trigonal MgGeTeO6 in #163, F dopant on an O site, host decomposition products as atomic reservoirs
functional: r2SCAN with HSE06 band edges
defect formation energy ΔHD,q (q = +1, EF = EV): -1.39 eV
defect formation energy ΔHD,q (q = 0, EF = EV): 2.34 eV
defect formation energy ΔHD,q (q = -1, EF = EV): 6.22 eV

BaPdPtSn2 in P4/nmm, (100) surface, ending in BaPdPtSn2 over BaPdPtSn2
functional: DFT-r2SCAN
γ_surf: 0.80 J/m^2

tetragonal Mg2SnSiAs4 in #82, Sn vacancy, under the most favorable growth conditions for the defect
functional: r2SCAN+rVV10 with HSE06 band edges
remark: further charges may be stable
defect formation energy ΔHD,q (q = -4, EF = EV): 8.93 eV

tetragonal CaNi4Sn2 in #140, Cu at infinite dilution
functional: DFT-r2SCAN
remark: it replaces Ni
enthalpy of solution at saturation: 0.07 eV
solute-induced volume change: 2.0 Å³ per solute atom